α-cristobalite SiO2(101) slab with single (Q3) silanols at a coverage of 4.9 nm⁻², C atom (in a molecule with no bond to the surface; bonded to H, N and 2 C; one of 2 alike) of intact adsorbed SiH3(NiPr2), adsorbed at an areal density of 0.61/nm²
functional: HSE06 ΔSCF on r2SCAN+rVV10 geometries
remark: its lab check passed, but had no case like this
C 1s binding energy (referenced to the vacuum level of the adsorbate-free surface, calibrated to one measured line): 291.49 eV